DFT results

Task: estimate the PBEsol on HSE06 geometries result for Ag substituting for In in c-In2O3 (charge +1, spin 1/2, on the In site with 6 O at a mean 2.18 Å, about Ci symmetry, nucleus: In with 6 O at 2.12 to 2.26 Å, 3.34 Å from the atom with the most spin, mean of 2 alike).
Answer: e²Qq/h of ¹¹⁵In 139 MHz and atomic spin population (Voronoi partitioning) 0.000 electrons